Calculated properties

Q: What does LAK on r2SCAN geometries give for an O atom (bonded to 1 In, 1 Ga and 1 Zn at 1.87 to 2.16 Å) in low-density a-InGaZnO4 (ρ = 4.75 g/cm³) (defect-free, melt-quenched sample 1) (remark: such values missed their lab check; a learned potential made the glass)?
A: The ¹⁷O quadrupole coupling C_Q (eQV_zz/h) is -4.28 MHz.

Task: estimate the LAK on r2SCAN geometries result for an O atom (bonded to 2 Ga and 1 Zn; 3.28 Å from the defect) (the higher in coupling of 2 such) at interstitial H (charge -1; as a hydroxyl; nearest metals Ga at 2.4 Å, Zn at 2.5 Å, Zn at 2.5 Å, Ga at 2.8 Å and In at 3.0 Å) in amorphous phase of In-Ga-Zn-O with 1:4:1 cation stoichiometry (remark: such values missed their lab check; a learned potential made the glass; it may ionize in a larger cell; metals trap two of the electrons, and in HSE06 such forms are almost never as stable as charge +1).
Answer: ¹⁷O quadrupole coupling C_Q (eQV_zz/h) 4.13 MHz